Calculated properties

Q: What does rev-vdW-DF2 give for HfPtS4 (C2/m)?
A: The ΔH_f is -1.02 eV atom⁻¹.

Task: estimate the r²SCAN result for BaGdO6I (P312).
Answer: ΔH_f -2.12 eV atom⁻¹

Q: What does BEEF-vdW give for AsSbTe3 (C2/m)?
A: The ΔH_f is -0.04 eV atom⁻¹.

Task: estimate the PBEsol result for Ba2C2Cl (C2/c).
Answer: ΔH_f -0.77 eV atom⁻¹

Q: What does r²SCAN give for Ag12In3Sn (P4/mmm)?
A: The ΔH_f is -0.02 eV atom⁻¹.

Task: estimate the PBEsol result for Er2Pt2In (P4/mbm).
Answer: ΔH_f -1.02 eV atom⁻¹

Q: What does RPA@PBEsol give for Al3Ni2Pt (P3m1) (remark: doubtful: it includes the strain energy of another functional's geometry)?
A: The ΔH_f is -0.36 eV atom⁻¹.

Task: estimate the PBEsol result for Li2SiTeO6 (R3).
Answer: ΔH_f -1.97 eV atom⁻¹

Q: What does HSE06 give for Co2MgSi (Fm-3m)?
A: The ΔH_f is -0.11 eV atom⁻¹.

Task: estimate the PBEsol result for Si2ZrGeO8 (I-42m).
Answer: ΔH_f -2.40 eV atom⁻¹

Q: What does SevenNet-0 (machine-learned potential) give for C6Cr3Ti2W (C2/m)?
A: The ΔH_f is -0.30 eV atom⁻¹.

Q: What does LDA give for Ge14PbSi (P3m1)?
A: The ΔH_f is 0.07 eV atom⁻¹.

Q: What does r²SCAN give for AlIn6P7 (R3m)?
A: The ΔH_f is -0.41 eV atom⁻¹.

Task: estimate the SevenNet-l3i5 (machine-learned potential) result for CdTaNi2 (P4/mmm).
Answer: ΔH_f -0.12 eV atom⁻¹

Task: estimate the PBEsol result for Bi2SnO5 (Cmc21).
Answer: ΔH_f -1.39 eV atom⁻¹

Task: estimate the r²SCAN result for As3Ga5InN3 (Pmm2).
Answer: ΔH_f -0.28 eV atom⁻¹

Task: estimate the r²SCAN result for CPb3 (Pmmn).
Answer: ΔH_f 0.79 eV atom⁻¹

Task: estimate the PBEsol result for Au2Sc3Zr (P4/mmm).
Answer: ΔH_f -0.56 eV atom⁻¹

Q: What does PET-OMat-S (machine-learned potential) give for AlAsB3N3 (Pmm2)?
A: The ΔH_f is -0.62 eV atom⁻¹.

Task: estimate the r²SCAN result for AgCa2LuTe4 (P2/m).
Answer: ΔH_f -1.40 eV atom⁻¹

Task: estimate the SevenNet-l3i5+D3(BJ) (machine-learned potential) result for Br2O6Sb4Sr (I4/mmm).
Answer: ΔH_f -1.53 eV atom⁻¹

Task: estimate the PBEsol result for FeLiNbSn (F-43m).
Answer: ΔH_f -0.27 eV atom⁻¹

Task: estimate the LDA result for NbO6ScSr2 (Fm-3m).
Answer: ΔH_f -3.51 eV atom⁻¹

Q: What does optPBE-vdW give for Co3GaZn2 (P-3m1)?
A: The ΔH_f is -0.09 eV atom⁻¹.

Task: estimate the r²SCAN result for BiTeY2 (Fd-3m).
Answer: ΔH_f -1.36 eV atom⁻¹

Task: estimate the PBEsol result for AgF6Pt (R-3) (initial structure: P-1).
Answer: ΔH_f -1.27 eV atom⁻¹

Task: estimate the PET-OMat-S (machine-learned potential) result for Mn5Ga2Pb (I-4m2) (remark: not the ground state).
Answer: ΔH_f 0.14 eV atom⁻¹

Task: estimate the HSE06 result for InLa2O6Sc (C2/m).
Answer: ΔH_f -3.12 eV atom⁻¹

Q: What does HSE06 give for Zr2CoPdSi2 (C2/m)?
A: The ΔH_f is -0.83 eV atom⁻¹.

Q: What does PBEsol give for CdF6Zr (R-3) (remark: doubtful)?
A: The ΔH_f is -3.16 eV atom⁻¹.

Q: What does r²SCAN give for AgSc2Zn (Pmma)?
A: The ΔH_f is -0.35 eV atom⁻¹.

Q: What does SCAN+rVV10 give for Sb2SiTe4 (R3m) (R3m ordered phase, 30% dissimilar pairs) (remark: doubtful: it includes the strain energy of another functional's geometry)?
A: The ΔH_f is 0.02 eV atom⁻¹.